{"compound": "GeSi7", "space_group": "P-43m", "method": "SevenNet-0 (machine-learned potential)", "volume [Å³/atom]": 20.7}
{"compound": "Ba2SrTi3O9", "space_group": "Cmmm", "system": "at 5 GPa", "method": "rigid-ion Morse (force field)", "volume [Å³/atom]": 12.2}
{"compound": "SbB5N6", "space_group": "R32", "method": "GFN1-xTB (tight binding)", "volume [Å³/atom]": 10.2}
{"compound": "Cd5S4Se", "space_group": "I4/mmm", "method": "SevenNet-0 (machine-learned potential)", "volume [Å³/atom]": 21.5}